Simulation summary

Task: estimate the r²SCAN+rVV10 result for Y5Sb4As (space group I4/mmm).
Answer: ρ × λ (worst axis) 89.6 ×10⁻¹⁶ Ω m²

Task: estimate the r²SCAN result for TaCoZn (space group Cmcm).
Answer: ρ × λ (worst axis) 14.0 ×10⁻¹⁶ Ω m²

Task: estimate the r²SCAN result for CaFeIn5 (space group P4/mmm).
Answer: ρ × λ (worst axis) 26.5 ×10⁻¹⁶ Ω m²

Q: What does r²SCAN give for BaRh6Ge3Si (space group P-6m2)?
A: The ρ × λ (worst axis) is 23.8 ×10⁻¹⁶ Ω m².

Q: What does r²SCAN+rVV10 give for LaHfBi3 (space group Pbcm)?
A: The ρ × λ (worst axis) is 211 ×10⁻¹⁶ Ω m².

Q: What does r²SCAN+rVV10 give for AgNb2Te4 (space group Pm)?
A: The ρ × λ (worst axis) is 92.7 ×10⁻¹⁶ Ω m².

Task: estimate the r²SCAN result for Sc2Ni12Ge7 (space group P-6).
Answer: ρ × λ (worst axis) 34.5 ×10⁻¹⁶ Ω m²

Task: estimate the r²SCAN result for Ti5FeSb2 (space group I4/mcm).
Answer: ρ × λ (worst axis) 26.0 ×10⁻¹⁶ Ω m² and spin polarization of the current -28 %

Task: estimate the r²SCAN result for Rh2CuSn2 (space group Pmma).
Answer: ρ × λ (worst axis) 20.8 ×10⁻¹⁶ Ω m²

Q: What does r²SCAN give for YZn9In2 (space group R-3m)?
A: The ρ × λ (worst axis) is 20.6 ×10⁻¹⁶ Ω m².

Q: What does r²SCAN give for YPtGe2 (space group Immm)?
A: The ρ × λ (worst axis) is 44.5 ×10⁻¹⁶ Ω m².

Q: What does r²SCAN give for Hf4Ti2C3Sb3 (space group C2/c)?
A: The ρ × λ (worst axis) is 25.3 ×10⁻¹⁶ Ω m².